Compound, Symmetry, System, Functional, Remark, Result
Ge1 Pt4 Te5, "R-3m, no. 166", -2.4% isotropic strain within the (11-20) plane, DFT (PBEsol), -, volume 21.0 Å³/atom
plutonium platinum silicide PuPt2Si2, "P4/nmm, no. 129", +0.5% isotropic strain within the (001) plane, DFT (PBEsol), not the ground state, volume 17.2 Å³/atom
Fe-Pd compound Fe4Pd3, "I4/mmm, no. 139", -, mBEEF, -, density of states within about 0.2 eV of the Fermi level 0.664 states/eV per atom; spin polarisation near the Fermi level -61.07 %; largest spin moment on one atom 3.150 μB
Sb1 Sc1 Se3, -, 2D form, DFT-LDA, without LO-TO splitting, top optical phonon 283 cm-1
As1 Mn2 P1 Pt10, "I4/mmm, no. 139", ISPIN = 1, HISS, -, volume 14.9 Å³/atom
indium oxide In2O, "Imma, no. 74", -, N12, -, density of states within about 0.2 eV of the Fermi level 0.301 states/eV per atom
Mo2 Se3 Te3 Ti1, "P3m1, no. 156", -, r2SCAN+rVV10, -, reflectance at 589 nm 33.51 %; refractive index at 589 nm 2.410; refractive index at 193 nm 1.524; extinction coefficient at 193 nm 1.646
beryllium cadmium telluride Be2CdTe3, "I4/mmm, no. 139", -, r2SCAN+SOC, doubtful: it includes the strain energy of another functional's geometry, energy of formation 0.04 eV/atom
S4 Sn3 Te4 Ti1, "C2, no. 5", +1.5% isotropic strain within the (100) plane, DFT (r2SCAN), -, longest distance from S to its first shell of neighbours 2.682 Å; strain normal to the (100) plane -1.680 %
V-Cr-Ga compound V6Cr5Ga, "Immm, no. 71", -, DFT (PBEsol), -, density of states within about 0.4 eV of the Fermi level 0.879 states/eV per atom; shear modulus (Hill average) 72.10 GPa; Young's modulus (Hill average) 195.5 GPa; Poisson's ratio (Hill average) 0.356; longitudinal speed of sound in a polycrystal 6.676 km/s; transverse speed of sound in a polycrystal 3.160 km/s
MgBeZn4S6, Cm, +2% uniaxial strain along [100], DFT (r2SCAN), -, volume 19.3 Å³/atom
NaTaO2, P63/mmc, -, DFT (r2SCAN), -, mean electron mass 1.10 m_e
Fe-Mn-Pt-Ni compound Fe2Mn3Pt2Ni, "Amm2, no. 38", -, DFT (PBEsol), -, calculated band gap 0.00 eV
V-Ta compound V3Ta5, "P4/mmm, no. 123", +2% isotropic strain within the (001) plane, DFT (PBEsol), -, volume 16.2 Å³/atom
zirconium titanium vanadium sulfide ZrTiVS6, "Cm, no. 8", constrained to the ZrTiVSe6 lattice, HSE06+D3(BJ), -, largest spin moment on one atom 1.049 μB
Hf-Co-Ga compound HfCo2Ga, "Pm-3m, no. 221", -, PET-OMat-S (machine-learned potential), -, shear modulus (Hill average) 65.03 GPa; Young's modulus (Hill average) 170.3 GPa; highest zone-centre vibration of the computed cell 218.2 cm⁻¹; energy relative to the Fm-3m order 92.88 meV/atom; Poisson's ratio (Hill average) 0.309; longitudinal speed of sound in a polycrystal 4.641 km/s